Calculations on the reaction O-H* + RuCp2 → O-Ru(C5H5)* + CpH (RuCp2 = bis(cyclopentadienyl)ruthenium) at a full inhibitor layer of trimethoxy(propyl)silane (bound by Si(nPr)(OMe)3 + H* → SiC5H13O2* + CH4O; 2.8 per nm²), less one molecule per cell, on a-SiO2 with a surface OH coverage of 4.1 per nm² (supercell area 1.45 nm², p_gas = 10 Pa) with transition-state theory on optB88-vdW//r2SCAN+rVV10 (remark: not checked against measurements; one patch of a glass that a learned potential made; the slab has a lower form; with estimated vibrations) yield a base-10 logarithm of the per-site net rate in s⁻¹ at 150 °C, assuming no competing reactions of -18.4, a base-10 logarithm of the per-site net rate in s⁻¹ at 250 °C, assuming no competing reactions of -15.0 and a base-10 logarithm of the per-site net rate in s⁻¹ at 350 °C, assuming no competing reactions of -12.7.